Simulation summary

Q: What does r2SCAN give for O vacancy with added N near the amorphous HfO₂/amorphous InGaZn₄O₇ interface (at a depth of 0.6 Å in amorphous InGaZn₄O₇ from interface 1) (remark: one site in one model; a metastable level in HSE06; the glass itself may hold the carrier; the same calculation in HSE06 missed its lab check)?
A: The transition level above valence band of amorphous InGaZn4O7 (+1/0) is 0.71 eV and the transition level above valence band of amorphous InGaZn4O7 (0/-1) is 0.90 eV.

Q: What does HISS give for O vacancy with added N near the amorphous Al₂O₃/amorphous InGaZn₄O₇ interface (at a depth of 2.2 Å in amorphous InGaZn₄O₇ from interface 1) (remark: one site in one model; includes a wider rearrangement of the stack; the same calculation in HSE06 missed its lab check)?
A: The transition level above valence band of amorphous InGaZn4O7 (+3/+2) is 1.48 eV, the transition level above valence band of amorphous InGaZn4O7 (+3/0) is 1.72 eV and the transition level above valence band of amorphous InGaZn4O7 (+2/0) is 1.84 eV.